First-principles data

Fe$_4$Sb$_5$O$_{13}$ (P$\bar{1}$) by mBEEF (remark: not the ground state) → total magnetic moment per atom 0.86 μ_B/atom